Computed values

PET-MAD predicts that the (100) face of HfMoAl (space group Amm2, No. 38) has an E$_{ads}$(CH$_{4}$, molecular) (MLIP energies and geometries) of -0.38 eV.
PET-MAD predicts that the (100) face of ZrMnAl (space group Amm2, No. 38) has an E$_{ads}$(CH$_{4}$, molecular) (MLIP energies and geometries) of -0.19 eV.